Crystal, System, Functional, Remark, ¹⁷O C_Q [MHz]
amorphous InGaZnO4 of low density (4.75 g/cm³), "O atom (bonded to 1 In, 1 Ga and 2 Zn; 3.20 Å from the defect) at an O vacancy (charge +2; the missing O was bonded to 3 In and 1 Ga; nearest metals In at 2.4 Å, In at 2.6 Å, Ga at 2.7 Å, In at 3.0 Å and Zn at 3.6 Å)", LAK on r²SCAN geometries, such values missed their lab check; a learned potential made the glass; the structure isn't a minimum in HSE06; includes a lasting rearrangement of the glass, 2.19